Compound & Space group & Case & Method & Remark & Result \\
\hline
NiAl (nickel monoaluminide) & R-3m, #166 & ε$_{biax}$ = +1.6% in the (0001) plane & r2SCAN & - & lowest zone-centre optic mode frequency (negative when imaginary) 199.2 1/cm \\
NaLuTi$_2$O$_6$ (sodium lutetium titanium oxide) & Amm2, #38 & - & PBE & doubtful & electron effective mass m* 1.95 m_0 \\
Cu$_2$Na$_2$O$_6$Te & C2/m, #12 & - & revPBE+D3(BJ) & - & largest atomic spin magnetic moment 0.696 μB \\
Eu$_2$ErTaO$_6$ (europium erbium tantalum oxide) & Fm-3m, #225 & - & PBE+U & - & volume 14.7 Å³/atom \\